a Si dangling bond (backed by two Si and one O) near the interface of HfSiO4 on Si(001), 0.6 Å into the Si from interface 2, the lower (001) face of Si against HfSiO4, total charge 0, reaction: Si• + HF → Si-F + H by LC-ωPBE (remark: one path at one site in one model; the released atom ends up bonded, not free; an end point may not be fully relaxed; not checked against measurements) → formation energy of the final state from the neutral dangling bond and gas-phase HF -0.77 eV, asymptotic reaction energy (separated reactants to separated products) -0.19 eV
threefold-coordinated Ge atom with one dangling bond and three Ge neighbours, near the interface between GeO2 and Ge(001), 0.9 Å into the Ge from interface 1, total charge 0, reaction: Ge• + HF → Ge-F + H by r²SCAN (remark: one path at one site in one model; may include a change elsewhere in the stack; the end is hardly a minimum; not checked against measurements) → formation energy of the final state from the neutral dangling bond and gas-phase HF 1.51 eV
SiO2 on a Si(110) substrate, Si dangling bond (backed by three Si, a centre of the Pb family) near the interface, 0.7 Å into the Si from interface 2, total charge 0, reaction: Si• + HF → Si-F + H by HSE06 (remark: one path at one site in one model; the released atom ends up bonded, not free; an end point may not be fully relaxed; not checked against measurements) → formation energy of the final state from the neutral dangling bond and gas-phase HF 0.21 eV, asymptotic reaction energy (separated reactants to separated products) 0.60 eV
SiO2 on pseudomorphic Si0.75Ge0.25(001) with the in-plane lattice constant of Si, Si dangling bond (backed by two Si and one Ge, a model of the Pb1 centre) near the interface, 1.0 Å into the Si0.75Ge0.25 from interface 1, total charge 0, reaction: Si• + HF → Si-F + H by r2SCAN+rVV10 (remark: one path at one site in one model; an end point may not be fully relaxed; not checked against measurements) → formation energy of the final state from the neutral dangling bond and gas-phase HF 0.26 eV, asymptotic reaction energy (separated reactants to separated products) 0.41 eV